YZrAs(101) slab [I4/mmm], terminated by Y over Zr by DFT (r2SCAN) -> work function Φ 3.38 eV
Sc6Ru5Si [Cmmm], (001) surface, ending in half a plane of Ru2Si over 3 Sc by DFT (r2SCAN) -> work function Φ 4.19 eV